First-principles data

* NaGeBiTe3 (space group P3m1), ε_[0001] = +2%, uniaxial: DFT (r2SCAN) mh* (harmonic average over directions) 0.453 m0, E_strained − E_unstrained 1.429 meV atom⁻¹, axial stress under uniaxial loading (tensile positive) 0.772 GPa
* Pb4CaO5 (space group I4/m): DFT-PBEsol mh* (harmonic average over directions) 0.469 m0, isotropic shear modulus μ (Hill approximation) 23.26 GPa, E_VRH 59.44 GPa, elastic stiffness coefficient c11 62.89 GPa, elastic stiffness coefficient c12 15.58 GPa
* 1T-HfSe2 (space group P-3m1): r²SCAN+rVV10 mh* (harmonic average over directions) 0.323 m0
* CuCN (space group P6mm), biaxially strained by -1.2% in the (11-20) plane: DFT (r2SCAN) mh* (harmonic average over directions) 2.079 m0, E_strained − E_unstrained 5.317 meV atom⁻¹, average in-plane stress (σxx + σyy)/2 (tensile > 0) -4.346 GPa